First-principles data

compound & space group & case & method & remark & result \\
\hline
aluminum niobate & Cmmm & neutral V$_\text{Al}$, +2% biaxial strain in the (001) plane ({001} in the parent tetragonal cell), 24-atom supercell & DFT (PBE) & doubtful: the moment doesn't fit the electron count, so bands are partly filled on this k-mesh & total spin magnetic moment of the cell 2.724 μ_B; maximum atom-resolved spin moment 0.317 μ_B \\
manganese(II) oxide & R$\bar{3}$m & N$_\text{O}$, 1/14 substitution & r2SCAN meta-GGA & doubtful & total spin magnetic moment of the cell 0.032 μ_B; maximum atom-resolved spin moment 4.438 μ_B \\
hexagonal gallium(II) sulfide & - & neutral V$_\text{Ga}$, biaxial ε$_∥$ = +1% on (0001), 32 atoms/cell & vdW-DF2 & doubtful: the moment doesn't fit the electron count, so bands are partly filled on this k-mesh & total spin magnetic moment of the cell 0.595 μ_B; maximum atom-resolved spin moment 0.096 μ_B \\
lithium hydroxide & - & neutral V$_\text{Li}$ in a sheet, 24 atoms per supercell & DFT-LDA & - & total spin magnetic moment of the cell 1 μ_B; maximum atom-resolved spin moment 0.178 μ_B \\
AgAuNiPd & Cm & Cu$_\text{Pd}$, doped with 16.7% copper & DFT (PBE) & - & total spin magnetic moment of the cell 2.105 μ_B; maximum atom-resolved spin moment 0.425 μ_B \\
GeHf5N8 & Pm & neutral N vacancy (site 8 of 8), 28-atom cell & AM05 & doubtful & total spin magnetic moment of the cell 0.284 μ_B; maximum atom-resolved spin moment 0.061 μ_B \\
AlGaP$_2$ & P3m1 & neutral V$_\text{Al}$ (site 1 of 3), 36 atoms per supercell & DFT (PBE) & doubtful & total spin magnetic moment of the cell 0.039 μ_B; maximum atom-resolved spin moment 0.006 μ_B \\
F$_4$MnZn & Cmmm & neutral V$_\text{F}$ (next to 2 Mn and 1 Zn), 24 atoms per supercell & revPBE & - & total spin magnetic moment of the cell 19 μ_B; maximum atom-resolved spin moment 4.644 μ_B \\
lithium zirconium nitride & P$\bar{3}$m1 & neutral V$_\text{Li}$, 45 atoms per supercell & DFT (PBE) & doubtful & total spin magnetic moment of the cell 0.007 μ_B; maximum atom-resolved spin moment 0.000 μ_B \\
C15 Co$_2$Ta & - & Pt$_\text{Co}$, 1/16 substitution & DFT (PBE) & doubtful & total spin magnetic moment of the cell 5.098 μ_B \\
As$_2$GaIn$_2$P & Imm2 & Cd$_\text{In}$ (next to 4 As), 1/10 substitution & r2SCAN meta-GGA & doubtful & total spin magnetic moment of the cell 0.249 μ_B; maximum atom-resolved spin moment 0.022 μ_B \\
NiAs-type TiAs & P63/mmc & Cr substituting for Ti, under -0.8% of biaxial strain in the (0001) plane, 1 in 18 & DFT (PBEsol) & doubtful & total spin magnetic moment of the cell 1.783 μ_B \\
S$_2$SeZn$_3$ & P3m1 & neutral V$_\text{Zn}$ (site 2 of 6), 36 atoms per supercell & PBE+D3 & doubtful: the moment doesn't fit the electron count, so bands are partly filled on this k-mesh & total spin magnetic moment of the cell 0.647 μ_B; maximum atom-resolved spin moment 0.108 μ_B \\
InS & P-6m2 & neutral In vacancy (site 1 of 2), 32-atom cell & PBEsol+D3(BJ) & doubtful & total spin magnetic moment of the cell 0.332 μ_B; maximum atom-resolved spin moment 0.070 μ_B \\
calcium plumbate & Pbam & neutral V$_\text{Ca}$, 28 atoms per supercell & DFT (PBE) & - & total spin magnetic moment of the cell 2 μ_B; maximum atom-resolved spin moment 0.224 μ_B \\
half-Heusler GePtTi & - & Ir$_\text{Pt}$, 1/8 substitution & DFT (PBE) & doubtful & total spin magnetic moment of the cell 0.353 μ_B; maximum atom-resolved spin moment 0.034 μ_B \\
Mg$_3$O$_4$Zn & R$\bar{3}$m & neutral V$_\text{Zn}$, 32 atoms per supercell & AM05 & - & total spin magnetic moment of the cell 1.999 μ_B; maximum atom-resolved spin moment 0.232 μ_B \\
PZT 50/50 & P4mm & Bi$_\text{Pb}$ (site 2 of 2), 1/8 substitution & DFT-LDA & doubtful & total spin magnetic moment of the cell 0.001 μ_B; maximum atom-resolved spin moment 0.000 μ_B \\
Mo$_2$S$_2$SeTe & P3m1 & neutral Mo$_\text{Te}$, 24 atoms per supercell & rVV10 & - & total spin magnetic moment of the cell 2 μ_B; maximum atom-resolved spin moment 1.255 μ_B \\
InAlSb2 & Cm & neutral Sb vacancy (site 2 of 6), 36-atom cell & DFT (PBE) & doubtful & total spin magnetic moment of the cell 0.210 μ_B; maximum atom-resolved spin moment 0.012 μ_B \\
Na3LiI4 & P-43m & neutral Li vacancy, 32-atom cell & DFT (PBE) & - & total spin magnetic moment of the cell 1 μ_B; maximum atom-resolved spin moment 0.094 μ_B \\
BaCuF4 & Cmc21 & neutral Ba vacancy, 24-atom cell & r2SCAN meta-GGA & doubtful & total spin magnetic moment of the cell 0.000 μ_B; maximum atom-resolved spin moment 1.082 μ_B \\
WO3 & P-421m & Ta substituting for W, 25% Ta & revPBE & doubtful: the moment doesn't fit the electron count, so bands are partly filled on this k-mesh & total spin magnetic moment of the cell 0.537 μ_B; maximum atom-resolved spin moment 0.092 μ_B \\
ScSb3Se2Te4 & Cm & neutral Te-on-Sb antisite (site 2 of 3), 30-atom cell & vdW-DF2 & doubtful & total spin magnetic moment of the cell 0.003 μ_B; maximum atom-resolved spin moment 0.000 μ_B \\